Computed values

r2SCAN predicts that TaV2Ru (space group F-43m) has an average volume of tantalum atoms by Bader partitioning of 15.3 Å3, an average volume of vanadium atoms by Bader partitioning of 11.4 Å3 and an average volume of ruthenium atoms by Bader partitioning of 20.2 Å3.

r2SCAN+rVV10 predicts that C6H18Cl2N6Pt (space group P21/c) has an average volume of platinum atoms by Bader partitioning of 20.8 Å3, an average volume of carbon atoms by Bader partitioning of 7.2 Å3, an average volume of nitrogen atoms by Bader partitioning of 13.8 Å3, an average volume of hydrogen atoms by Bader partitioning of 5.2 Å3 and an average volume of chlorine atoms by Bader partitioning of 29.9 Å3.

r2SCAN gives Au2InBi (space group Pmmn) an average volume of gold atoms by Bader partitioning of 24.2 Å3, an average volume of indium atoms by Bader partitioning of 20.3 Å3 and an average volume of bismuth atoms by Bader partitioning of 27.5 Å3.

r2SCAN+rVV10 predicts that Cs2AgGdCl6 (space group Fm-3m) has an average volume of cesium atoms by Bader partitioning of 38.8 Å3, an average volume of silver atoms by Bader partitioning of 18.4 Å3, an average volume of gadolinium atoms by Bader partitioning of 15.8 Å3 and an average volume of chlorine atoms by Bader partitioning of 32.1 Å3.

r2SCAN predicts that orthorhombic PZO has an average volume of lead atoms by Bader partitioning of 20.9 Å3, an average volume of zirconium atoms by Bader partitioning of 10.1 Å3 and an average volume of oxygen atoms by Bader partitioning of 13.6 Å3.

r2SCAN+rVV10 predicts that cysteine (C3H7NO2S) (space group P2_1/c) has an average volume of carbon atoms by Bader partitioning of 6.8 Å3, an average volume of hydrogen atoms by Bader partitioning of 4.7 Å3, an average volume of oxygen atoms by Bader partitioning of 17.1 Å3, an average volume of nitrogen atoms by Bader partitioning of 12.8 Å3 and an average volume of sulfur atoms by Bader partitioning of 31.5 Å3.

r2SCAN+U gives SrPaMo2O8 (space group I-4) an average volume of strontium atoms by Bader partitioning of 14.7 Å3, an average volume of protactinium atoms by Bader partitioning of 15.2 Å3, an average volume of molybdenum atoms by Bader partitioning of 11.4 Å3 and an average volume of oxygen atoms by Bader partitioning of 13.2 Å3.

r2SCAN+U+rVV10 gives K2VBr4Cl2 (space group C2/m) an average volume of potassium atoms by Bader partitioning of 21.5 Å3, an average volume of vanadium atoms by Bader partitioning of 8.9 Å3, an average volume of bromine atoms by Bader partitioning of 35.3 Å3 and an average volume of chlorine atoms by Bader partitioning of 28.9 Å3.

r2SCAN+rVV10 predicts that ordered K1.5Li0.5ZrTe3 (space group C2/m) has an average volume of potassium atoms by Bader partitioning of 22.0 Å3, an average volume of lithium atoms by Bader partitioning of 4.3 Å3, an average volume of zirconium atoms by Bader partitioning of 15.3 Å3 and an average volume of tellurium atoms by Bader partitioning of 47.5 Å3.

r2SCAN predicts that RaLuAgS3 (space group C2/m) has an average volume of silver atoms by Bader partitioning of 21.4 Å3, an average volume of radium atoms by Bader partitioning of 29.3 Å3, an average volume of lutetium atoms by Bader partitioning of 14.2 Å3 and an average volume of sulfur atoms by Bader partitioning of 28.4 Å3.

r2SCAN gives Ba2SrBiO6 (space group P-31c) an average volume of barium atoms by Bader partitioning of 26.1 Å3, an average volume of strontium atoms by Bader partitioning of 18.4 Å3, an average volume of bismuth atoms by Bader partitioning of 12.6 Å3 and an average volume of oxygen atoms by Bader partitioning of 18.2 Å3.

r2SCAN predicts that LaRu2C2 (space group Fddd) has an average volume of lanthanum atoms by Bader partitioning of 19.9 Å3, an average volume of ruthenium atoms by Bader partitioning of 14.8 Å3 and an average volume of carbon atoms by Bader partitioning of 10.6 Å3.